Crystal & Functional & Total magnetic moment per atom [μB/atom] \\
\hline
ilmenite potassium metaantimonate & HSE06+D3 & 0.00 \\